V_Ga near the HfO2/GaN(0001) interface (0.9 Å into the GaN from interface 1, the Ga face, (0001), of GaN against HfO2, at a site bonded to 3 N + 1 O) was studied in HSE06 (remark: one site in one model; a metastable level; the defect moves or rebonds away from this site; includes a wider rearrangement of the stack; not converged with the cell's size; this method missed its lab check; includes rebonding), where its vertical trap level above EV of GaN, charge state +1 → 0 equals 4.18 eV, its relaxation energy after the vertical transition from charge +1 to 0 equals 1.58 eV, its vertical trap level above EV of GaN, charge state 0 → +1 equals 1.19 eV, its relaxation energy after the vertical transition from charge 0 to +1 equals 1.41 eV and its ΔQ between the relaxed geometries of charge states +1 and 0 equals 12.4 amu^½ Å.
a Ga vacancy near the interface of pseudomorphic Al0.25Ga0.75N on GaN(0001) (6.1 Å into the Al0.25Ga0.75N from interface 2, the N face, (000-1), of GaN against Al0.25Ga0.75N, at a site bonded to 4 N) was studied in HSE06 (remark: one site in one model; a metastable level; the defect moves or rebonds away from this site; includes a wider rearrangement of the stack; a broken-symmetry spin state; this method missed its lab check; includes rebonding), where its vertical trap level above EV of GaN, charge state +2 → +1 equals 2.69 eV, its relaxation energy after the vertical transition from charge +2 to +1 equals 2.13 eV and its ΔQ between the relaxed geometries of charge states +2 and +1 equals 11.0 amu^½ Å.